Calculated properties

## WReS2Te2 (Cm, monoclinic), at p = 2 GPa
BEEF-vdW results
average volume per atom: 21.6 A^3/atom

## Sr2PdLi (P4/mmm, tetragonal)
vdW-DF2 results
average volume per atom: 32.0 A^3/atom